Simulation summary

Task: estimate the LAK on r2SCAN geometries result for an O atom (bonded to 2 Ga and 1 Zn; 3.16 Å from the defect) at an O vacancy holding one H (charge -1; as H on metal; the missing O was bonded to 2 In and 1 Ga; nearest metals Ga at 1.9 Å, In at 2.0 Å, In at 2.2 Å, Zn at 3.3 Å and Zn at 3.4 Å) in low-density amorphous InGaZnO4 (4.75 g/cm³) (remark: such values missed their lab check; a learned potential made the glass; the structure isn't a minimum in HSE06; metals trap two of the electrons, and in HSE06 such forms are almost never as stable as charge +1).
Answer: ¹⁷O quadrupolar coupling constant C_Q 5.40 MHz

Q: What does HSE06 on r2SCAN geometries give for the (111) intrinsic stacking fault in GaSb (gallium(III) antimonide) [#216] (biaxially stretched by 2% in the plane) (remark: not checked against measurements; the cell has little or no gap)?
A: The planar fault energy is 54.2 mJ/m².